Calculated properties

Nb2N3 in Pnma by r²SCAN => permittivity at 633 nm (ε1) 14, permittivity at 633 nm (ε2) 8.5
ordered In1.75Ga0.25Sn in C2/m by r²SCAN => permittivity at 633 nm (ε1) -31, permittivity at 633 nm (ε2) 22
PtGa2Al8 in C2/m by r²SCAN => permittivity at 633 nm (ε1) -23, permittivity at 633 nm (ε2) 42
alpha-tin(II) oxide in P4/nmm by r2SCAN+rVV10 => permittivity at 633 nm (ε1) 10, permittivity at 633 nm (ε2) 0.00